formula & space group & method & result \\
\hline
Np2AsH2S & P-3m1 & DFT (r2SCAN) & energy of formation -1.25 eV per atom \\
NiO₉P₂Ta & Pnma, no. 62 & r2SCAN+U & hole mass (along b) 2.4 m_e \\
BaInGeF & P4/nmm & r2SCAN+rVV10 & bulk modulus 48 GPa \\
Ba₆IrO & P-31m, no. 162 & r2SCAN+rVV10 & volume 47.1 Å³ per atom \\